{"compound": "reaction Ti(N(CH3)2)2Cl2* → Ti(N(CH3)2)2Cl* + Cl* on Al-terminated Al3Ti(110) precovered with 8.6 C per nm²", "system": "slab cell with a surface area of 1.4 nm²", "method": "r2SCAN+rVV10//rev-vdW-DF2", "remark": "this method puts whole depositions too far uphill; the surface itself rearranges; the layer rearranges into a lower form than its reference; it may split as it lands; the layer rearranges into a higher form than its reference, and a lower one may exist; an adsorbed state may be short-lived; the layer has a lower arrangement that the search missed; may include a further rebuilding of the surface", "reaction energy (each species adsorbed separately) [eV]": -1.12}
{"compound": "bixbyite In2O3", "space_group": "Ia-3", "system": "Re on In's site, on the In site with 6 O neighbours at a mean 2.18 Å, net spin 2 μB at charge +2 and 3 μB at charge +1, in a metastable form at charge +2", "method": "hybrid DFT (HSE06)", "mass-weighted displacement ΔQ between the charge states (+2/+1) [amu^½ Å]": 1.67, "largest displacement of an atom between the charge states (+2/+1) [Å]": 0.13}
{"compound": "T-phase (P4mm) KNbO₃ (001) layer between two grounded Au (001) contacts", "system": "film of 16 cation layers, bottom termination NbO₂, top termination KO, face-centred cubic Au electrodes matched to the film lattice, ideal abrupt interfaces, single-domain, P directed away from the bottom interface", "method": "RPBE on r2SCAN+rVV10 geometries", "remark": "not checked against measurements; sensitive to the k-mesh; a band edge is near the Fermi level in r2SCAN+rVV10, so carriers may spill into the film", "out-of-plane electric field in the film (negative if it opposes the polarization) [MV/cm]": 3.6}
{"compound": "an extra Hf atom in amorphous W2C", "system": "relaxed from the largest voids, mean over sites", "method": "DFT (r2SCAN)", "remark": "a learned potential made the glass", "Bader charge of Hf (at the easiest hop's saddle) [e]": 1.52, "Bader volume of Hf (at the easiest hop's saddle) [Å³]": 12.7, "magnetic moment of Hf (at the easiest hop's saddle) [μB]": 0, "distance from Hf to its nearest atom (at the easiest hop's saddle) [Å]": 2.20}
{"compound": "h-BN", "space_group": "P6₃/mmc", "system": "B vacancy, at the measured lattice, charge 0, spin 1/2, about C2v symmetry, nucleus: B with 3 N at 1.41 to 1.45 Å, 1.41 Å from the atom with the most spin, mean of 2 alike", "method": "hybrid DFT (HSE06)", "remark": "may be spin-contaminated; in a test radical the isotropic part was over 25% off the all-electron value", "isotropic ¹¹B hyperfine coupling a [MHz]": -11.7, "axial ¹¹B hyperfine coupling b (A∥ = a + 2b) [MHz]": 6.50}
{"compound": "polar Pca2₁ phase of HfO₂ with 6.25 cat.% Mg and compensating vacancies on 3.12% of O sites", "system": "(111) epitaxial film, +2% biaxial strain, alloy modeled by one Hf₃₀Mg₂O₆₂ SQS, polarization reversal of 32 formula units along the lowest path found without constraints", "method": "HSE06 on r2SCAN+rVV10 geometries", "remark": "not checked against measurements", "switching barrier [meV per formula unit]": 23.7}
{"compound": "Fe_Ga near the a-HfO₂/a-InGaZnO₄ interface", "system": "d_int = 2.9 Å (in a-InGaZnO₄, from interface #1)", "method": "HISS", "remark": "one site in one model; shallow levels aren't counted", "stable charge with the Fermi level at the VBM of amorphous InGaZnO4 [e]": 1, "stable charge with the Fermi level at the CBM of amorphous InGaZnO4 [e]": 0.00}
{"compound": "low quartz (SiO₂)", "system": "Cu–B complex (Cuᵢ–B_Si), net spin moment: 1 μB for charge +1, 0 μB for charge 0", "method": "hybrid DFT (HSE06)", "remark": "such barriers missed their lab check, and real ones can be far lower", "Marcus capture barrier (hole capture at charge 0) [eV]": 0.44}
{"compound": "OH* decomposition into H* and O* on the Si-terminated (112) surface of the tetragonal polymorph of WSi₂ precovered with 14.5 O atoms per nm²", "system": "slab cell with a surface area of 1.24 nm²", "method": "RPBE//rev-vdW-DF2", "remark": "the surface itself rearranges; the layer rearranges into a higher form than its reference, and a lower one may exist; the layer has a lower arrangement that the search missed; the layer rearranges into a lower form than its reference; may include a further rebuilding of the surface", "activation barrier from the adsorbed reactant [eV]": 2.25}
{"compound": "Ti(CH3)Cp2 adsorbed on Si/Ti-terminated C54-TiSi2(131) (axes a < b < c)", "method": "rev-vdW-DF2", "remark": "an adsorbate's ring lies on the surface, and has nearly left its metal", "Ti-H bond length within the adsorbate [Å]": 2.07}
{"compound": "In1 P1", "space_group": "F4̄3m", "system": "substitutional Si on the P site at the P-core 30° Shockley partial, Burgers vector 1/6⟨112⟩, line along ⟨110⟩, glide plane (111), core structure: glide set, with its core atoms paired along the line, one defect per 16.7 Å of line", "method": "DFT (r2SCAN)", "distance from Si to its nearest atom (at the core, charge -1) [Å]": 2.33, "Löwdin charge of Si (at the core, charge -1) [e]": -0.11, "distance of its best site from the core's centre (charge -1) [Å]": 0.6, "excess Voronoi volume of its best site in the clean core (charge -1) [%]": -3.5}
{"compound": "Hf1 N1", "space_group": "Fm3̄m", "system": "freestanding 0.44-nm-diameter nanowire oriented along the [100] direction, 6 atoms per unit cell, composition Hf₃N₃", "method": "RPBE on rescaled r2SCAN geometries", "remark": "this method missed its lab check on elements' work functions; run without spin, though it may be magnetic", "work function [eV]": 2.59}
{"compound": "reaction Ru(cod)(CO)3* → Ru(cyclo[CCH2CH2CHCHCH2CH2CH])(CO)3* + H* on Ru(0001) precovered with 7.5 CO per nm²", "system": "1.59 nm² cell, cod: 1,5-cyclooctadiene", "method": "r2SCAN+rVV10//rev-vdW-DF2", "remark": "the same calculation in rev-vdW-DF2 missed its lab check on clean surfaces' barriers; a ligand is bound by another atom than usual", "activation barrier from the adsorbed reactant [eV]": 0.54}
{"compound": "asymmetric 40.5° grain boundary (5 -14 3)/(-5 -13 6) (Σ23) in fcc Ag", "method": "DFT (r2SCAN)", "excess volume per area [Å]": 0.35}
{"compound": "β-Si3N4(0001) with 6.0 NH2 and 6.0 NH per nm²", "system": "band of the antisymmetric Hf-N stretch of NH2 bonded to Hf (2 modes per cell) at the reacting site before the step N-H* + N-Hf(NH2)3* → (N)2Hf(NH2)2* + NH3 (earlier: HfCl4 binds at N-H and loses Cl as HCl, then NH3 replaces the grafted group's Cl with NH2, releasing HCl (three times)), 1.5 nm² cell", "method": "r2SCAN+rVV10", "mean length of the stretching bonds [Å]": 2.103, "Cartesian force constant between the bond's two atoms (along the bond) [eV/Å²]": 12.9}
{"compound": "a free-standing (001) film of 6 cation layers cut from monoclinic (P21/c) HfO2", "system": "2×1 cell, bare, doped with 1 Ta for Hf and 1 N for O per 53 Å² cell, dopants in the outermost cation layer", "method": "r2SCAN on r2SCAN+rVV10 geometries", "remark": "the same calculation in r2SCAN+rVV10 missed its lab check", "segregation energy from the film's middle (negative if favorable) [eV per Ta]": -0.656}
{"compound": "rutile SnO₂", "space_group": "P4₂/mnm", "system": "Sb–N complex (Sb_Sn–N_O), charge 0, Cs symmetry, local vibrational mode: the only one", "method": "DFT (r2SCAN)", "share of the mode's kinetic energy (on the defect's N)": 0.85, "share of the mode's kinetic energy (on a nearby O)": 0.07, "angle of the motion from the c axis (for the defect's N) [degrees]": 79}
{"compound": "monoclinic (P21/c) HfO2 with Be on 3.12% of the cation sites and compensating vacancies on 1.56% of the O sites", "system": "clamped to the polar phase's (001) plane at -2% biaxial strain, in its own lowest orientation, one quasi-random Hf31BeO63 cell", "method": "DFT (LDA)", "remark": "not checked against measurements", "energy relative to the polar Pca21 film [meV per formula unit]": -56.8}
{"compound": "intermediate in the aqueous oxidation of the Si-Si bond of SiH-Si under the dimer of a nine-atom cage cut from Si(100) and capped with H (a cluster model of silicon) by peracetic acid", "system": "3 further explicit waters, etchant at 1 mol/L, multistep oxidation; at this point: with the bond whole", "method": "ωB97M-V/SMD//B3LYP-D4", "Si-Si Wiberg bond order (bond to the leaving group)": 0.92, "intrinsic atomic orbital charge on the central Si [e]": 0.01, "intrinsic atomic orbital charge on the leaving Si [e]": 0.48}
{"compound": "Si(001)–Si₃N₄ interface", "system": "N atom (bonded to 3 Si at 1.71 to 1.83 Å; 3.1 Å from the defect's centre; 0.4 Å into the Si from the interface) at an N vacancy with added 2 F (charge +1; 0.2 Å into the Si from the interface) in a stack", "method": "HSE06 ΔSCF", "remark": "atoms' shifts narrowly missed their lab check; one small model of the interface", "core-level N 1s binding-energy shift (relative to the same atom without the defect) [eV]": 0.60}
{"compound": "diffusion of Si within the plane of the Σ3 (111)/[11̄0] symmetric tilt GB of FCC Al", "method": "DFT (PBEsol)", "remark": "the same calculation in r2SCAN missed its lab check", "activation energy including any defect formation (along [1-10]) [eV]": 1.19, "activation energy including any defect formation (along [11-2]) [eV]": 1.19, "activation energy in the easiest direction minus the bulk's [eV]": -0.09, "activation energy in the easiest direction minus the bulk's, plus the segregation energy [eV]": -0.11}
{"compound": "Ni(CH₂CHCH₂)₂* scission to Ni(CH₂CHCH₂)(CH₂CHCH)* + H* over Ni-terminated δ-phase Ni₂Si (100) (lattice axes b < a < c) carrying 2.9 preadsorbed N(CH₃)₂ per nm²", "system": "slab cell with a surface area of 1.05 nm²", "method": "rev-vdW-DF2", "remark": "this method missed its lab check on clean surfaces' barriers; the layer rearranges into a higher form than its reference, and a lower one may exist; it binds differently on the clean surface", "energy of the transition state less that on the clean surface, both relative to the gas [eV]": 1.59}
{"compound": "Cu₂O(111) slab with 2.4 HCl per nm² adsorbed on its originally bare surface", "system": "removal of one surface atom as CuCl(g), 1.24 nm² slab cell", "method": "RPBE//r2SCAN+rVV10", "remark": "not checked against measurements; a rebuilt layer, which a real surface needn't reach; an upper bound", "removal energy (at the easiest site found, with any ligands taken from the surface) [eV]": 2.22}
{"compound": "3C-SiC", "space_group": "F4̄3m", "system": "C–C complex (C_Si–C_Si), most stable geometry for each charge state", "method": "hybrid DFT (HSE06)", "remark": "not checked against measurements", "relaxation volume (charge +2, Fermi level at the valence band top) [Å³]": -15.1, "relaxation volume (charge +2, Fermi level at the conduction band bottom) [Å³]": -15.9, "slope of the formation energy with tensile biaxial strain in the (001) plane (charge +2, Fermi level at the valence band top, minimum over orientations) [meV/%]": 261, "slope of the formation energy with tensile biaxial strain in the (001) plane (charge +2, Fermi level at the valence band top, maximum over orientations) [meV/%]": 349, "slope of the formation energy with tensile strain under uniaxial stress along [110] (charge +2, Fermi level at the valence band top, minimum over orientations) [meV/%]": 58, "slope of the formation energy with tensile strain under uniaxial stress along [110] (charge +2, Fermi level at the valence band top, maximum over orientations) [meV/%]": 218}
{"compound": "bare (0001)-oriented cobalt surface", "system": "surface Co atom (bonded to H and 9 Co, and to O of the adsorbate; 0.1 Å above the adsorbate-free surface's top heavy atom) beside the adsorbed product of the step H2O → OH* + H* (H2O dissociates at a bond to H), areal coverage of 1.19 per square nanometer", "method": "r2SCAN ΔSCF on r2SCAN+rVV10 geometries", "remark": "the product may have lower forms; about the mean of a spin-split line", "core-level Co 2p3/2 binding-energy shift (relative to the substrate's own line) [eV]": -0.05, "initial-state part of the Co 2p3/2 shift (relative to the substrate's own line) [eV]": -0.14, "final-state (screening) part of the Co 2p3/2 shift (relative to the substrate's own line) [eV]": 0.09}
{"compound": "gaseous AlMe2(AsH3)", "system": "name: (arsine)dimethylaluminium", "method": "PBE0-D3(BJ)//ωB97X-D3(BJ)", "remark": "not checked against measurements; another form is lower in this method", "adiabatic electron affinity (the anion is in loosely held pieces) [eV]": 0.60, "anion vertical detachment energy (the anion is in loosely held pieces) [eV]": 1.18}
{"compound": "bare (110)-oriented tungsten surface", "system": "C atom (bonded to 3 H and S) of intact adsorbed MeSO3H, areal coverage of 0.88 per square nanometer", "method": "RPBE ΔSCF on r2SCAN+rVV10 geometries", "remark": "not checked against measurements; at best metastable, as a reacted form is lower", "core-level C 1s binding-energy shift (relative to C bonded to 3 H and S in gaseous MeSO3H, after adding the adsorbate-free surface's work function) [eV]": -1.49}
{"compound": "amorphous In-Zn-O with In:Zn = 2:1", "system": "Zn atom (bonded to 4 O; 3.61 Å from the defect) (the higher in coupling of 2 such) at an O vacancy (charge 0; the missing O was bonded to 1 In and 3 Zn; nearest metals Zn at 1.9 Å, In at 2.2 Å, Zn at 2.3 Å, Zn at 2.3 Å and In at 3.3 Å)", "method": "HSE06 on r2SCAN geometries", "remark": "such values missed their lab check; a learned potential made the glass; includes a lasting rearrangement of the glass", "quadrupole coupling C_Q of ⁶⁷Zn [MHz]": 17.2}
{"compound": "HfO₂ in the non-polar Pbcn orthorhombic phase with La at 6.25% of the cation sites and O vacancies at 1.56% (charge-compensating) plus 3.12% (uncompensated) of the O sites", "system": "stress-free, Hf₃₀La₂O₆₁ SQS supercell, one configuration", "method": "r2SCAN+rVV10", "remark": "not checked against measurements; an electronic state is unsure", "shortest edge of the pseudocubic cell [Å]": 4.955, "middle edge of the pseudocubic cell [Å]": 5.208, "longest edge of the pseudocubic cell [Å]": 5.672}
{"compound": "clean p(2×2)-reconstructed Ge(100) surface with asymmetric dimers", "system": "band of the C-H stretch of CH2 bonded to C and N (the lower in wavenumber of 2 such; one mode per cell) at the reacting site after the step Hf(NEtMe)4 → Hf(NEtMe)3* + NEtMe*, 1.3 nm² per periodic cell", "method": "r2SCAN+rVV10", "remark": "the product may have lower forms", "mean length of the stretching bonds [Å]": 1.104, "Cartesian force constant between the bond's two atoms (along the bond) [eV/Å²]": 26.4}
{"compound": "La,Ta-codoped polar orthorhombic ZrO₂ (Pca2₁) with 6.25% La and 6.25% Ta on the cation sites", "system": "+2% biaxially strained (001) film, disorder represented by a single Zr₂₈La₂Ta₂O₆₄ SQS, concerted polarization flip via Pbcm as the oxygens pass between cations from one side of their plane to the other", "method": "r2SCAN+rVV10", "remark": "this method missed its lab check; real films switch at far lower fields", "intrinsic coercive field from the path's steepest slope (forward) [MV/cm]": 13.4, "intrinsic coercive field from the path's steepest slope (backward) [MV/cm]": 13.5}
{"compound": "C in place of Si close to the boundary between the SiO₂ film and the 4H-SiC(112̄0) substrate", "system": "z = 2.1 Å into a-SiO₂ (z = 0 at interface 2), bonding neighbors: 4 O", "method": "hybrid DFT (HSE06)", "remark": "one site in one model; shallow levels aren't counted; includes a wider rearrangement of the stack; its rebonding leaves an atom further out short of a bond; involves a charge that breaks a bond of the interface's own; its depth differs with its charge", "stable charge with the Fermi level at the VBM of 4H-SiC [e]": 2, "stable charge with the Fermi level at the CBM of 4H-SiC [e]": -2}